one excess Ni atom in amorphous carbon hydrogenated to 36 at.% H, charge +2, Fermi level at mid-gap, mean over cells' lowest sites
functional: r2SCAN
remark: not checked against measurements; the glass is a bond-switching model; charge or spin leaves the guest in some cells; an electronic state is unsure
solution energy referenced to bulk Ni: 4.76 eV
insertion energy relative to an isolated Ni atom: 0.16 eV

iridium monosilicide (space group Pnma), cobalt atom occupying a silicon lattice site
functional: r2SCAN
remark: not checked against measurements
solution energy of Co relative to bulk Co and bulk Si: 2.77 eV